Calculated properties

At the rev-vdW-DF2 level, BiGe2Sb3Te8 (No. 6) (under biaxial strain of -0.75% in the (001) plane) (remark: doubtful: the gap is so narrow that the bands may be inverted) shows a m_h* (harmonic average over directions) of 0.172 m_e.